DFT results

With LAK on r2SCAN geometries, we obtain for an O atom (bonded to 1 In and 3 Zn at 1.92 to 2.20 Å) in amorphous phase of In-Ga-Zn-O with 1:3:2 cation stoichiometry (pristine, quenched model 1) (remark: such values missed their lab check; a learned potential made the glass) a quadrupole coupling C_Q of ¹⁷O of 2.01 MHz.
Calculations on an O atom (bonded to 4 Ga; 2.24 Å from the defect) at an O vacancy holding one H (charge +1; as H on metal; the missing O was bonded to 3 Ga; nearest metals Ga at 1.8 Å, Ga at 1.9 Å, Ga at 2.4 Å, Ga at 3.3 Å and Ga at 3.6 Å) in amorphous Ga2O3 with LAK on r2SCAN geometries (remark: such values missed their lab check; a learned potential made the glass) yield a quadrupole coupling C_Q of ¹⁷O of 2.40 MHz.
With LAK on r2SCAN geometries, we obtain for an O atom (bonded to 1 In and 3 Zn; 3.62 Å from the defect) at interstitial H (charge -1; as a hydroxyl; nearest metals Ga at 2.5 Å, Zn at 2.7 Å, In at 2.8 Å, Ga at 3.4 Å and Zn at 3.6 Å) in amorphous In-Ga-Zn oxide (In:Ga:Zn = 1:1:4) (remark: such values missed their lab check; a learned potential made the glass; metals trap two of the electrons, and in HSE06 such forms are almost never as stable as charge +1; includes a lasting rearrangement of the glass) a quadrupole coupling C_Q of ¹⁷O of 2.16 MHz.
With LAK on r2SCAN geometries, we obtain for an O atom (bonded to 3 In; 2.94 Å from the defect) at interstitial H (charge -1; as H on metal; nearest metals Zn at 1.6 Å, Ga at 1.8 Å, In at 3.0 Å, Zn at 3.5 Å and In at 3.5 Å) in amorphous phase of In-Ga-Zn-O with 2:1:2 cation stoichiometry (remark: such values missed their lab check; a learned potential made the glass; usually not the lowest form at this charge; includes a lasting rearrangement of the glass) a quadrupole coupling C_Q of ¹⁷O of 5.03 MHz.
With r2SCAN with semicore states, we obtain for an O atom (bonded to 2 In, 1 Ga and 1 Zn at 1.92 to 2.29 Å) in amorphous phase of In-Ga-Zn-O with 1:2:1 cation stoichiometry (pristine, quenched model 4) (remark: such values missed their lab check; a learned potential made the glass) a quadrupole coupling C_Q of ¹⁷O of 2.70 MHz.
Calculations on an O atom (bonded to 1 In and 3 Ga at 1.86 to 2.33 Å) in amorphous phase of In-Ga-Zn-O with 2:1:3 cation stoichiometry (pristine, quenched model 1) with LAK on r2SCAN geometries (remark: such values missed their lab check; a learned potential made the glass; the sign means little, as η is near 1) yield a quadrupole coupling C_Q of ¹⁷O of 2.55 MHz.
Calculations on an O atom (bonded to 2 In, 1 Ga and 1 Zn at 1.89 to 2.36 Å) in amorphous-phase InGaZnO4 (pristine, quenched model 6) with HSE06 on r2SCAN geometries (remark: such values missed their lab check; a learned potential made the glass) yield a quadrupole coupling C_Q of ¹⁷O of 3.44 MHz.
With LAK on r2SCAN geometries, we obtain for an O atom (bonded to 4 In; 3.35 Å from the defect) at an O vacancy (charge +2; the missing O was bonded to 3 In and 1 Ga; nearest metals In at 2.2 Å, Ga at 2.3 Å, In at 2.3 Å, In at 2.8 Å and Ga at 3.1 Å) in amorphous In-Ga oxide (In:Ga = 3:1) (remark: such values missed their lab check; a learned potential made the glass; the sign means little, as η is near 1) a quadrupole coupling C_Q of ¹⁷O of 1.04 MHz.